According to DFT-LDA, ordered Al0.75In0.25P (P-43m) (remark: doubtful: it includes the strain energy of another functional's geometry) has a mixing energy relative to AlP and InP in the F-43m structure of 7.409 meV per atom.